Computed values

formula & space group & method & remark & result \\
\hline
alpha-copper(II) orthovanadate & - & DFT-r2SCAN & - & axial strain ε_a (%) at a volume strain of 1% 0.11; relative change in lattice constant b (%) for a volume expansion of 1% 0.66; percent change in lattice parameter c per 1% change in volume 0.09 \\
BaFe2As2 & I4/mmm & DFT-r2SCAN & In frozen waves, with the same functional and other k-points, the mode nearest to the one at 110 cm⁻¹ lies at 94, so that frequency is doubtful & axial strain ε_a (%) at a volume strain of 1% 0.30; percent change in lattice parameter c per 1% change in volume 0.39 \\
orthorhombic Ag3Sn & - & DFT-r2SCAN & - & axial strain ε_a (%) at a volume strain of 1% 0.28; relative change in lattice constant b (%) for a volume expansion of 1% 0.38; percent change in lattice parameter c per 1% change in volume 0.34 \\
tetragonal ordered Mg0.5Cd0.5Se & P-4m2 & r2SCAN+rVV10 & - & axial strain ε_a (%) at a volume strain of 1% 0.32; percent change in lattice parameter c per 1% change in volume 0.37 \\
monoclinic CNTa4 & C2/m & DFT-r2SCAN & - & axial strain ε_a (%) at a volume strain of 1% 0.32; relative change in lattice constant b (%) for a volume expansion of 1% 0.35; percent change in lattice parameter c per 1% change in volume 0.34 \\
orthorhombic Cd2HgSSe2 & Cmc21 & r2SCAN+rVV10 & - & axial strain ε_a (%) at a volume strain of 1% 0.35; relative change in lattice constant b (%) for a volume expansion of 1% 0.35; percent change in lattice parameter c per 1% change in volume 0.30 \\
orthorhombic C2H6KN4O4P & Fdd2 & r2SCAN+rVV10 & - & axial strain ε_a (%) at a volume strain of 1% 0.24; relative change in lattice constant b (%) for a volume expansion of 1% 0.24; percent change in lattice parameter c per 1% change in volume 0.52 \\
scheelite-type strontium molybdate & - & DFT-r2SCAN & - & axial strain ε_a (%) at a volume strain of 1% 0.29; percent change in lattice parameter c per 1% change in volume 0.42 \\
trigonal Sb2Se & P-3m1 & r2SCAN+rVV10 & - & axial strain ε_a (%) at a volume strain of 1% 0.08; percent change in lattice parameter c per 1% change in volume 0.85 \\
LaGa2 & P6/mmm & DFT-r2SCAN & - & axial strain ε_a (%) at a volume strain of 1% 0.28; percent change in lattice parameter c per 1% change in volume 0.45 \\
CaAl2O4 & P21/c & DFT-r2SCAN & - & axial strain ε_a (%) at a volume strain of 1% 0.53; relative change in lattice constant b (%) for a volume expansion of 1% 0.31; percent change in lattice parameter c per 1% change in volume 0.16 \\
orthorhombic dicobalt germanide & Pnma & DFT-r2SCAN & - & axial strain ε_a (%) at a volume strain of 1% 0.45; relative change in lattice constant b (%) for a volume expansion of 1% 0.28; percent change in lattice parameter c per 1% change in volume 0.26 \\